Simulation summary

[r2SCAN+D4] S (P3_221), ε_biax = +1.5% in the (0001) plane, all other strains zero: hole effective mass m_h* harmonically averaged over directions = 1.532 m0, elastic strain energy = 0.553 meV/atom, mean in-plane stress σ_∥ (positive = tensile) = 0.329 GPa